First-principles data

formula & symmetry & case & theory & remark & result & expt. \\
\hline
In3AlGa2P6 & C2/m & - & DFT-r2SCAN & - & transverse speed of sound in a polycrystal 2.648 km/s; elastic Debye temperature 333.3 K & - \\
WMoSi2C4 & P3m1 & -1% uniaxial strain along [0001] & DFT-r2SCAN & - & lattice constant a 3.110 Å; lattice constant c 10.92 Å; density 6.970 g/cm³; mean distance to the nearest neighbour 1.916 Å; shortest distance from C to its first shell of neighbours 1.871 Å; longest distance from C to its first shell of neighbours 2.105 Å & - \\
intermetallic Cu2Al & P-3m1 & - & PET-OMAD-S (machine-learned potential) & - & volume 12.3 Å³/atom & - \\
Y3AsBi2 & P-3m1 & - & DFT-HSE06 & without LO-TO splitting & highest zone-center phonon 189 cm-1 & - \\
PbLaAuSeTe2 & Cmcm & - & PET-OMAD-S (machine-learned potential) & without LO-TO splitting & highest zone-center phonon 157 cm-1 & - \\
In2Al2AsSb3 & Pmm2 & - & GW (G₀W₀@PBEsol) & - & calculated band gap 0.82 eV & - \\
BaO & P63/mmc & - & SevenNet-0 (machine-learned potential) & - & lowest optical phonon at the zone centre (negative if imaginary) 82.94 cm⁻¹ & - \\
tantalum vanadium oxide (Ta3VO10) & P1 & - & PET-OMat-S+D3(BJ) (machine-learned potential) & - & bulk modulus 125 GPa & - \\
Ge7Si & Cm & - & DFT-r2SCAN & without LO-TO splitting & highest zone-center phonon 392 cm-1 & - \\
CsPSSe2 & Immm & -1.6% uniaxial strain along [100] & MS1 & - & energy relative to the unstrained cell 0.694 meV/atom; uniaxial stress, positive in tension -0.341 GPa & - \\
Rb4Pd2As3P & Pm & - & MACE-MPA-0 (machine-learned potential) & - & transverse speed of sound in a polycrystal 1.577 km/s; elastic Debye temperature 166.2 K & - \\
magnesium mercury sulfide (MgHg2S3) & Cmc21 & - & DFT-PBEsol & - & volume 24.3 Å³/atom & - \\
YGe2TaO8 & I-4m2 & - & PET-OMat-S (machine-learned potential) & - & elastic constant C44 73.32 GPa; Poisson's ratio (Hill average) 0.312; longitudinal speed of sound in a polycrystal 6.827 km/s; transverse speed of sound in a polycrystal 3.571 km/s; elastic Debye temperature 516.9 K & - \\
intermetallic CaAu2Sn2 & P21/m & - & DFT (LDA) & doubtful & density of states within about 0.2 eV of the Fermi level 0.331 states/eV per atom & - \\
villiaumite (NaF) & - & -3% biaxial strain in the (111) plane & HSEsol & - & calculated smallest direct gap 8.710 eV & unstrained NaF (NaCl structure, Fm-3m): band gap = 11.6 eV \\
fluorite-type HgF2 & - & - & DFT-PBEsol & doubtful & calculated band gap 0.69 eV & - \\
BaGeO & R-3m & on the lattice of BaGeF & DFT-r2SCAN & - & calculated band gap 0.00 eV & - \\
Sr2ZrFeO6 & Fm-3m & - & PET-OMat-S (machine-learned potential) & - & volume 13.1 Å³/atom & - \\
ZnSbI & Cmcm & - & HSE06+D3(BJ) & - & calculated band gap 1.18 eV & - \\
intermetallic V2Ru3 & I4/mmm & - & PET-OMat-S (machine-learned potential) & without LO-TO splitting & highest zone-center phonon 304 cm-1 & - \\
CuGaTeS & Cc & - & DFT-r2SCAN & - & volume 22.6 Å³/atom & - \\
lanthanum rhodium germanide (La2RhGe) & Amm2 & - & HISS & - & density of states within about 0.2 eV of the Fermi level 0.642 states/eV per atom; mean Fermi velocity 3.607 10⁵ m/s & - \\
Mg2PbSnSe4 & P2/m & - & DFT-HSE06 & - & calculated band gap 0.95 eV & - \\
intermetallic TiZrIn & I4mm & on the lattice of ScZrIn & DFT-r2SCAN & - & density of states within about 0.2 eV of the Fermi level 0.716 states/eV per atom; mean Fermi velocity 3.410 10⁵ m/s; Drude plasma energy (mean over directions) 3.243 eV; Drude plasma energy (in the basal plane) 3.579 eV; Drude plasma energy (along c) 2.435 eV; resistivity times mean free path, ρλ (mean over directions) 17.41 10⁻¹⁶ Ω m² & - \\